{"compound": "güggenite (MgCu₂O₃)", "system": "substitutional F on the O site (5-fold site), doped with 16.7% fluorine", "method": "PBEsol+DMFT", "largest long-lived d-shell local moment in the paramagnetic state [Bohr magnetons]": 0.850, "largest instantaneous d-electron local moment [Bohr magnetons]": 0.938}